Simulation summary

Formula; Space group; System; Method; Remark; Result
Fe₆PtPdNi₂; P4mm; (110) surface plane, t_film = 5.6 Å; MACE-MPA-0 (machine-learned potential); -; surface energy per unit area 2.0 J/m²
Ba4PBiO; I4mm; -; DFT (LDA); -; calculated lowest direct bandgap 0.781 eV
Ba₄Ca₂FeRuSe₁₂; C2/m; -; DFT (r2SCAN); -; maximum local spin moment 3.292 Bohr magnetons
VMo₄Si₁₀; I4/mmm; -; TM; doubtful: it includes the strain energy of another functional's geometry; E_f -0.7 eV atom⁻¹